Computed values

formula; space group; case; method; result
TeO2; Pmc2_1; -; r²SCAN+D3(BJ); median optical transition energy 6.672 eV
SbSeO; C2; sheet, 2 layers; r²SCAN+D3(BJ); E_vac − E_CBM 3.6 eV